Computed values

According to HSE06, ZnInAsSe (#24) has a calculated smallest direct gap of 1.10 eV and a calculated energy gap including spin-orbit interaction of 1.02 eV. At the r2SCAN level, Sr$_{2}$HgIn$_{3}$ (#156) shows an atomic volume of 29.7 Å³ per atom. At the r²SCAN+U+rVV10 level, Cu$_{7}$TiV$_{8}$O$_{32}$ (#1) (remark: the magnetic order is undecided) shows a highest magnetic moment on any atom of 0.67 Bohr magnetons, a magnetisation μ$_{0M}$ of 0.02 T and an E(lowest non-FM order) − E(FM) of 0.0 meV per magnetic atom. According to r²SCAN+D4, GeNbTe$_{6}$ (#6) has a ρ of 6.69 g/cc, a decomposition energy (negative if stable) of 124 meV/atom and a Fermi-level density of states of 0.34 per eV per atom.